Simulation summary

r²SCAN+rVV10 predicts that tetragonal Sr₂Eu₂Bi₂O (space group I4/mmm, no. 139) has a Eu 5d orbital occupancy per atom of 1.4, a band center ε_5d − EF of occupied Eu states of -3.55 eV, a Eu 4f orbital occupancy per atom of 6.9, a band center ε_4f − EF of occupied Eu states of -0.41 eV, a Bi 6s orbital occupancy per atom of 1.7 and a band center ε_6s − EF of occupied Bi states of -10.95 eV.
r²SCAN+rVV10 gives Ba12GaSi3S20 (space group Pm) a band gap pressure coefficient of -8.5 meV/GPa, a calculated dE_g/d ln V of 0.38 eV, a calculated direct band gap deformation potential ∂Eg,dir/∂ln V of 0.27 eV and a B of 45.1 GPa.
r2SCAN meta-GGA predicts that hexagonal Y₂Co₃Al (space group P6₃/mmc, no. 194) has a real dielectric function ε1(633 nm) of -3.1 and an optical dielectric constant (imaginary part, 633 nm) of 21.
r²SCAN+U gives monoclinic ScMo₂O₆ (space group P2₁, no. 4) a hull distance of 33 meV atom⁻¹ and a ρ of 5.28 g/cc.
GW (G0W0 from r²SCAN) predicts that orthorhombic Ag₂AlF₅ (space group Immm, no. 71) has a calculated smallest direct band-gap energy Eg,dir of 4.93 eV, a spectral weight of the quasiparticle peak at the VBM of 0.78, a CBM quasiparticle weight Z of 0.85, a calculated Eg (with SOC) of 4.79 eV and a calculated SOC-corrected minimum direct gap of 4.87 eV.
r²SCAN+U predicts that monoclinic BaSrYWO₆ (space group P2, no. 3) has a mean Bader charge on barium atoms of 1.57 e, a mean Bader charge on strontium atoms of 1.64 e, a mean Bader charge on yttrium atoms of 2.20 e, a mean Bader charge on tungsten atoms of 2.87 e and a mean Bader charge on oxygen atoms of -1.38 e.
r²SCAN+rVV10 gives C15H16N2O (space group Cc) a N 2p orbital occupancy per atom of 3.3 and a N 2p-band center vs. VBM (occupied states) of -5.81 eV.
r2SCAN meta-GGA predicts that orthorhombic CoZnSn (space group Cmcm, no. 63) has a ρλ figure of merit along the worst transport axis of 59.9 ×10⁻¹⁶ Ω m².
r2SCAN meta-GGA predicts that tetragonal Mg₂CuZn (space group P4/mmm, no. 123) has a closest Mg–Cu contact distance of 2.71 angstrom and a closest Mg–Zn contact distance of 2.81 angstrom.
r2SCAN meta-GGA predicts that orthorhombic KBaI₃ (space group Cmcm, no. 63) has a r2SCAN Eg w/o SOC of 3.93 eV.
HSE06 hybrid DFT gives monoclinic C₁₄H₁₂CdN₆O₆ (space group P2₁/c, no. 14) a calculated smallest direct band-gap energy Eg,dir of 3.22 eV and a calculated Eg (with SOC) of 3.22 eV.
r2SCAN meta-GGA predicts that tetragonal MnPt₂Ag (space group P4/mmm, no. 123) has a DOS at EF of 0.40 per eV per atom.